Simulation summary

## product complex of the gas-phase abstraction Pt(CH3)2(cod) + OH → Pt(CH2)(CH3)(cod) + H2O, doublet; cod: 1,5-cyclooctadiene
ωB97M-V//ωB97X-D3(BJ) results
remark: not checked against measurements
enthalpy at 298 K relative to the separated reactants: -109.5 kJ/mol

## product complex of the gas-phase reaction Al(CH3CH(CH3)O)(CH3)2 + SiF(OH)(OSiH3)2 → Al(OSiF(OSiH3)2)(CH3)2 + CH3CH(CH3)OH, singlet; second reactant: a molecular model of a silanol beside a fluoride; surface modeled: silica
PBE0-D3(BJ)//ωB97X-D3(BJ) results
remark: not checked against measurements
enthalpy at 298 K relative to the separated reactants: -149.5 kJ/mol